DFT results

* Pd6GeBi in R-3m, -1.5% biaxial strain in the (0001) plane: DFT (PBE) density of states within about 0.2 eV of the Fermi level 0.582 states/eV per atom, energy relative to the unstrained cell 4.677 meV/atom, mean in-plane stress, positive in tension -2.991 GPa